r2SCAN+rVV10 run on Ru/Au(100), single adatom at a close-packed step (remark: this method missed its lab check on metal adatoms; the adatom is metastable, as it's lower once it enters or rearranges the surface) finished: E_ad at the lower side of the step edge (isolated-atom reference, negative = stable) = -4.166 eV